Calculated properties

formula	space group	system	experiment	functional	remark	result
WC-type zirconium monotelluride	-	-	-	PET-OMAD-S (machine-learned potential)	-	VRH shear modulus G 64.27 GPa; isotropic Young's modulus in the Voigt–Reuss–Hill (VRH) scheme 158.7 GPa; elastic stiffness constant C<sub>11</sub> 144.3 GPa; elastic stiffness constant C<sub>12</sub> 52.17 GPa; elastic stiffness constant C<sub>13</sub> 81.11 GPa; elastic stiffness constant C<sub>33</sub> 210.5 GPa
SrGaGeH	P3m1	-	-	PET-OMAD-S (machine-learned potential)	-	VRH shear modulus G 32.96 GPa; isotropic Young's modulus in the Voigt–Reuss–Hill (VRH) scheme 80.75 GPa; elastic stiffness constant C<sub>11</sub> 120.4 GPa; elastic stiffness constant C<sub>12</sub> 35.61 GPa; elastic stiffness constant C<sub>13</sub> 25.28 GPa; elastic stiffness constant C<sub>33</sub> 58.18 GPa
hcp Mg	P63/mmc	-	shear modulus 17 GPa (hcp), Young's modulus 45 GPa (soft), C11 59.43 GPa (single crystal, 298 K, adiabatic, ultrasonic pulse), C12 24.9 GPa (single crystal), C33 62 GPa (hcp, 298 K), C44 16.7 GPa (hcp, single crystal, 298 K)	PBEsol	doubtful	VRH shear modulus G 21.11 GPa; isotropic Young's modulus in the Voigt–Reuss–Hill (VRH) scheme 53.42 GPa; elastic stiffness constant C<sub>11</sub> 65.63 GPa; elastic stiffness constant C<sub>12</sub> 25.50 GPa; elastic stiffness constant C<sub>33</sub> 62.23 GPa; elastic stiffness constant C<sub>44</sub> 22.93 GPa
ZrTi<sub>2</sub>C<sub>3</sub>	Immm	-	-	PET-OMAD-S (machine-learned potential)	-	VRH shear modulus G 148.7 GPa; isotropic Young's modulus in the Voigt–Reuss–Hill (VRH) scheme 370.1 GPa; ν (Hill average) 0.244; longitudinal sound speed in the polycrystalline material 8.814 km s⁻¹; polycrystalline shear wave velocity 5.126 km s⁻¹; θ<sub>D</sub> from elastic constants 763.5 K
rock salt strontium telluride	-	-	-	PBEsol	-	VRH shear modulus G 21.80 GPa; isotropic Young's modulus in the Voigt–Reuss–Hill (VRH) scheme 54.36 GPa; elastic stiffness constant C<sub>11</sub> 86.49 GPa; elastic stiffness constant C<sub>12</sub> 10.38 GPa; elastic stiffness constant C<sub>44</sub> 14.75 GPa; highest Γ-point phonon frequency of the simulation cell 128.2 cm-1
BeZnSeTe	R3m	(0001) plane strained biaxially by -1%	-	PBEsol	-	VRH shear modulus G 34.88 GPa; isotropic Young's modulus in the Voigt–Reuss–Hill (VRH) scheme 89.22 GPa; elastic stiffness constant C<sub>11</sub> 120.7 GPa; elastic stiffness constant C<sub>12</sub> 43.54 GPa; elastic stiffness constant C<sub>13</sub> 35.97 GPa
CdAlGaS<sub>4</sub>	I-4	-	-	PET-OMAD-S (machine-learned potential)	-	VRH shear modulus G 23.22 GPa; isotropic Young's modulus in the Voigt–Reuss–Hill (VRH) scheme 58.62 GPa; elastic stiffness constant C<sub>11</sub> 62.90 GPa; elastic stiffness constant C<sub>12</sub> 29.04 GPa; elastic stiffness constant C<sub>13</sub> 32.77 GPa; elastic stiffness constant C<sub>33</sub> 55.24 GPa
In3As2Sb	I-4m2	-	-	PET-OMAD-S (machine-learned potential)	-	VRH shear modulus G 21.82 GPa; isotropic Young's modulus in the Voigt–Reuss–Hill (VRH) scheme 56.83 GPa; elastic stiffness constant C<sub>11</sub> 82.54 GPa; elastic stiffness constant C<sub>12</sub> 23.11 GPa; elastic stiffness constant C<sub>13</sub> 38.70 GPa; elastic stiffness constant C<sub>33</sub> 65.63 GPa
antifluorite sodium selenide	Fm-3m	at 1 GPa	-	PBEsol	-	VRH shear modulus G 15.74 GPa; isotropic Young's modulus in the Voigt–Reuss–Hill (VRH) scheme 40.16 GPa; elastic stiffness constant C<sub>11</sub> 50.74 GPa; elastic stiffness constant C<sub>12</sub> 19.42 GPa; elastic stiffness constant C<sub>44</sub> 15.79 GPa
rock salt silver bromide	Fm-3m	-	shear modulus 8.8 GPa, Young's modulus 25.3 GPa, C11 56.3 GPa (rock-salt, single crystal, 300 K), C12 32.8 GPa (cubic, single crystal, 298 K), C44 7.3 GPa (single crystal, 298 K), Poisson's ratio 0.401 (isotropic-solid value)	PBE	-	VRH shear modulus G 9.04 GPa; isotropic Young's modulus in the Voigt–Reuss–Hill (VRH) scheme 25.27 GPa; elastic stiffness constant C<sub>11</sub> 57.99 GPa; elastic stiffness constant C<sub>12</sub> 32.66 GPa; elastic stiffness constant C<sub>44</sub> 7.19 GPa; ν (Hill average) 0.398
Y<sub>4</sub>SbP<sub>3</sub>	Pm-3m	-	-	PET-OMAD-S (machine-learned potential)	-	VRH shear modulus G 50.53 GPa; isotropic Young's modulus in the Voigt–Reuss–Hill (VRH) scheme 127.6 GPa; highest Γ-point phonon frequency of the simulation cell 241.0 cm-1; mixing energy relative to YSb and YP in the Fm-3m structure 88.25 meV atom⁻¹; ν (Hill average) 0.263; longitudinal sound speed in the polycrystalline material 5.619 km s⁻¹
Ga4As3Sb	I-42m	-	-	PET-OMAD-S (machine-learned potential)	-	VRH shear modulus G 36.83 GPa; isotropic Young's modulus in the Voigt–Reuss–Hill (VRH) scheme 91.62 GPa; elastic stiffness constant C<sub>11</sub> 92.90 GPa; elastic stiffness constant C<sub>12</sub> 42.38 GPa; elastic stiffness constant C<sub>13</sub> 43.19 GPa; elastic stiffness constant C<sub>33</sub> 92.99 GPa
niobium	-	-	shear modulus 37.5 GPa (bcc, polycrystal, 298 K, commercial purity), Young's modulus 100 GPa (bcc), C11 247.4 GPa (bcc, single crystal, ultrasonic), C12 129 GPa (bcc), C44 29.4 GPa (single crystal, ultrasonic), Poisson's ratio 0.397 (bcc)	PET-OMAD-S (machine-learned potential)	-	VRH shear modulus G 22.19 GPa; isotropic Young's modulus in the Voigt–Reuss–Hill (VRH) scheme 63.39 GPa; elastic stiffness constant C<sub>11</sub> 196.3 GPa; elastic stiffness constant C<sub>12</sub> 123.0 GPa; elastic stiffness constant C<sub>44</sub> 15.66 GPa; ν (Hill average) 0.428
B2 cesium chloride	-	-	shear modulus 10.14 GPa (CsCl type, 286 K, Hill average from single-crystal constants, ultrasonic pulse), Young's modulus 25 GPa (cubic, polycrystal, 293 K), C11 36.8 GPa (CsCl structure, 298 K, adiabatic), C12 8.848 GPa (300 K), C44 8.07 GPa (cubic, single crystal, 298 K)	AM05	-	VRH shear modulus G 9.53 GPa; isotropic Young's modulus in the Voigt–Reuss–Hill (VRH) scheme 24.12 GPa; elastic stiffness constant C<sub>11</sub> 37.01 GPa; elastic stiffness constant C<sub>12</sub> 7.16 GPa; elastic stiffness constant C<sub>44</sub> 7.00 GPa
Ta3Ru2W	P4/mmm	-	-	MACE-MPA-0 (machine-learned potential)	-	VRH shear modulus G 81.19 GPa; isotropic Young's modulus in the Voigt–Reuss–Hill (VRH) scheme 219.8 GPa; elastic stiffness constant C<sub>11</sub> 345.4 GPa; elastic stiffness constant C<sub>12</sub> 213.7 GPa; elastic stiffness constant C<sub>13</sub> 187.8 GPa; elastic stiffness constant C<sub>33</sub> 386.0 GPa
L12 YPt3	Pm-3m	-	-	PET-OMAD-S (machine-learned potential)	-	VRH shear modulus G 77.80 GPa; isotropic Young's modulus in the Voigt–Reuss–Hill (VRH) scheme 203.7 GPa; elastic stiffness constant C<sub>11</sub> 256.9 GPa; elastic stiffness constant C<sub>12</sub> 138.2 GPa; elastic stiffness constant C<sub>44</sub> 93.25 GPa; ν (Hill average) 0.309
BaMg<sub>2</sub>Sb<sub>2</sub>	C2/m	-	-	PBEsol	-	VRH shear modulus G 25.76 GPa; isotropic Young's modulus in the Voigt–Reuss–Hill (VRH) scheme 63.50 GPa; ν (Hill average) 0.233; longitudinal sound speed in the polycrystalline material 4.050 km s⁻¹; polycrystalline shear wave velocity 2.391 km s⁻¹; θ<sub>D</sub> from elastic constants 249.3 K
Li<sub>2</sub>PdO<sub>2</sub>	Immm	uniaxial strain ∥ [010]: -0.75%	-	PBEsol	-	VRH shear modulus G 46.77 GPa; isotropic Young's modulus in the Voigt–Reuss–Hill (VRH) scheme 121.6 GPa; strain energy 0.246 meV atom⁻¹; uniaxial stress (tension positive) -0.975 GPa; ν (Hill average) 0.300
PtS	P42/mmc	-1% biaxial strain in the (001) plane	-	PBEsol	-	VRH shear modulus G 33.53 GPa; isotropic Young's modulus in the Voigt–Reuss–Hill (VRH) scheme 93.84 GPa; elastic stiffness constant C<sub>11</sub> 214.3 GPa; elastic stiffness constant C<sub>12</sub> 71.70 GPa; elastic stiffness constant C<sub>13</sub> 147.9 GPa
AlPb<sub>3</sub>	Pm-3m	-	-	PET-OMAD-S (machine-learned potential)	-	VRH shear modulus G 8.30 GPa; isotropic Young's modulus in the Voigt–Reuss–Hill (VRH) scheme 23.41 GPa; highest Γ-point phonon frequency of the simulation cell 93.68 cm-1; ν (Hill average) 0.410; longitudinal sound speed in the polycrystalline material 2.360 km s⁻¹; polycrystalline shear wave velocity 0.923 km s⁻¹
AlBN<sub>2</sub>	P-4m2	(001) plane strained biaxially by +4.5%	-	PBEsol	-	VRH shear modulus G 160.0 GPa; isotropic Young's modulus in the Voigt–Reuss–Hill (VRH) scheme 385.0 GPa; elastic stiffness constant C<sub>11</sub> 429.9 GPa; elastic stiffness constant C<sub>12</sub> 44.34 GPa; elastic stiffness constant C<sub>13</sub> 154.7 GPa
thallium bismuth selenide	R-3m	-	-	PET-OMAD-S (machine-learned potential)	-	VRH shear modulus G 18.98 GPa; isotropic Young's modulus in the Voigt–Reuss–Hill (VRH) scheme 49.06 GPa; elastic stiffness constant C<sub>11</sub> 69.64 GPa; elastic stiffness constant C<sub>12</sub> 23.24 GPa; elastic stiffness constant C<sub>13</sub> 30.75 GPa; elastic stiffness constant C<sub>33</sub> 48.76 GPa
ScInN2	R-3m	-	-	MACE-MPA-0 (machine-learned potential)	-	VRH shear modulus G 93.87 GPa; isotropic Young's modulus in the Voigt–Reuss–Hill (VRH) scheme 235.1 GPa; elastic stiffness constant C<sub>11</sub> 338.1 GPa; elastic stiffness constant C<sub>12</sub> 111.2 GPa; elastic stiffness constant C<sub>13</sub> 72.12 GPa; elastic stiffness constant C<sub>33</sub> 257.2 GPa
MgHgSe<sub>2</sub>	R3m	-	-	PET-OMAD-S (machine-learned potential)	-	VRH shear modulus G 12.63 GPa; isotropic Young's modulus in the Voigt–Reuss–Hill (VRH) scheme 34.80 GPa; elastic stiffness constant C<sub>11</sub> 70.16 GPa; elastic stiffness constant C<sub>12</sub> 40.31 GPa; elastic stiffness constant C<sub>13</sub> 34.25 GPa; elastic stiffness constant C<sub>33</sub> 68.38 GPa